With r²SCAN, we obtain for an O atom (neighbours Ga at 1.86 Å (which has 4 O), Ga at 1.91 Å (3 O), Ga at 1.92 Å (4 O); 3.04 Å from the defect) at an O vacancy (charge +1; the missing O was bonded to 1 Ga and 3 Zn; nearest metals Ga at 1.8 Å, Zn at 2.1 Å, Zn at 2.7 Å, Ga at 2.8 Å and Zn at 3.1 Å) in amorphous gallium-zinc oxide (1:1 Ga:Zn) (remark: a learned potential made the glass; this form is never the stable one in HSE06) a spin-up minus spin-down s-electron count in the atomic PAW sphere of 0.007 electrons and a p contribution to the atom's net spin in its projector augmented-wave (PAW) sphere of 0.038 electrons.
Calculations on boron hopping between interstitial positions in cobalt aluminide (Pm-3m) (B₂H₆/H₂ atmosphere at 1 bar per gas, treated as a dilute solid solution with no compound precipitation) with PBEsol + harmonic transition-state theory on rescaled r²SCAN geometries and vibrations (remark: not checked against measurements; run without spin, though r2SCAN would give the crystal moments) yield a log₁₀ of the permeability Φ (atoms m⁻¹ s⁻¹) at 100 °C of -22.2, a log₁₀ of the permeability Φ (atoms m⁻¹ s⁻¹) at 400 °C of 0.0 and a log₁₀ of the permeability Φ (atoms m⁻¹ s⁻¹) at 800 °C of 10.4.